Computed values

1. GaN, (Fe_Ga + As_N) complex, charge +1, spin 2, about C3v symmetry, nucleus: Ga with 3 N at 1.92 to 1.93 Å and 1 As at 2.32 Å, 3.83 Å from the atom with the most spin, mean of 3 alike: HSE06 (remark: may be spin-contaminated; the isotropic part lacks core polarization) isotropic hf interaction constant a of ⁶⁹Ga 8.23 MHz, ⁶⁹Ga anisotropic hyperfine parameter b (A∥ = a + 2b) 0.79 MHz
2. beta-Ga2O3 in C2/m, Fe on Ga's site next to Li on Ga's site, charge -2, spin 5/2, on the Ga site with 6 O at a mean 2.00 Å and the Ga site with 6 O at a mean 2.00 Å, about C1 symmetry, nucleus: Ga with 4 O at 1.79 to 1.88 Å, 3.23 Å from the atom with the most spin: HSE06 (remark: the isotropic part lacks core polarization) isotropic hf interaction constant a of ⁶⁹Ga 14.1 MHz, ⁶⁹Ga anisotropic hyperfine parameter b (A∥ = a + 2b) 1.21 MHz
3. zinc-blende GaAs in F-43m, Mn on Ga's site, charge 0, spin 2, about C3v symmetry, nucleus: Ga with 4 As at 2.43 to 2.46 Å, 4.04 Å from the atom with the most spin, mean of 6 alike: HSE06 (remark: the isotropic part lacks core polarization) isotropic hf interaction constant a of ⁶⁹Ga 18.0 MHz, ⁶⁹Ga anisotropic hyperfine parameter b (A∥ = a + 2b) 0.76 MHz